BN in F-43m, H on N's site, charge +2 | r2SCAN + T-matrix (remark: not checked against measurements; the defect's scattering is probably a little low; a charged defect's resonance can depend on the cell's size) | minimum resonant phonon-scattering frequency, sharp or broad, from the phase shifts δ(ω) 11 THz
amorphous Ni60Nb40 with one Nb atom replaced by Bi, site-averaged | r2SCAN (remark: a learned potential made the glass) | QTAIM charge of Bi -0.22 e | volume of the Bader basin of Bi 21.3 Å³ | local magnetic moment of Bi 0 μB | minimum interatomic distance to Bi 2.67 Å
post-reactive complex for Ta(CH3)3Cl2 + Zn(C2H5)2 → Ta(C2H5)(CH3)2Cl2 + Zn(C2H5)(CH3) (ligand exchange, gas phase), singlet state | ωB97M-V//ωB97X-D3(BJ) (remark: not checked against measurements) | ΔH(298 K) relative to separated reactants -31.9 kJ/mol
reaction Ta(NH3)Cp(CO)2* → Ta(NH2)Cp(CO)2* + H* on N-terminated ε-TaN(10-11) | RPBE//rev-vdW-DF2 (remark: this method puts whole depositions too far uphill; a bond is so stretched that an adsorbate may be little more than its pieces; a pose with a barely broken bond is lower) | reaction energy for separately adsorbed reactants and products -1.22 eV